DFT results

crystal & symmetry & functional & energy of formation [eV/atom] \\
\hline
monoclinic C₁₀H₁₄ClNO₃ & P2₁ & r2SCAN+rVV10 & -0.4 \\